Simulation summary

a-SiO<sub>2</sub> (4.1 F/nm²), etch step (*O)SiF3 + HCl(g) → *OH + SiClF3(g) (HCl breaking the last Si-O back bond; once the site has reacted with 2 HF), Si site with initial Si-F bond lengths of 1.56, 1.57 and 1.57 Å and Si-O of 1.60 Å, cleavage of the 1.60 Å bond, 1.45 nm² surface cell by r²SCAN+rVV10 (remark: one patch of a glass that a learned potential made; one site of one small amorphous model; the surface is metastable, as it has a lower form) → outward dipole moment of the cell at the TS relative to the unreacted surface 0.02 e Å, change in outward dipole moment per cell after the reaction step and removal of any gaseous product, relative to the surface before the step 0.16 e Å